DFT results

near-interface Si dangling bond backed by three Si, HfO2 on Si(001), 0.7 Å into the Si from interface 2, the lower (001) face of Si against HfO2, total charge 0, reaction: Si• + HCl → Si-Cl + H / HISS (remark: one path at one site in one model; the bonds that change differ from those named; the released atom ends up bonded, not free; an end point may not be fully relaxed; the products have a lower arrangement; not checked against measurements) / EFS relative to neutral DB + HCl(g) -0.61 eV
Si dangling bond back-bonded to one Ge, one O and one Si near the interface of HfO2/SiO2 on Si0.75Ge0.25(001) pseudomorphically strained to Si, 0.6 Å into the Si0.75Ge0.25 from interface 1, the upper (001) face of Si0.75Ge0.25 against SiO2, total charge 0, reaction: Si• + HCl → Si-Cl + H / RPBE (remark: one path at one site in one model; the released atom ends up bonded, not free; an end point may not be fully relaxed; the products have a lower arrangement; not checked against measurements) / EFS relative to neutral DB + HCl(g) 0.79 eV